Computed values

When TaW₃S₅Te₃ (Pm) is calculated with LDA, the density of electronic states g(E) within roughly 0.4 eV on either side of the Fermi level is 0.362 states/eV per atom.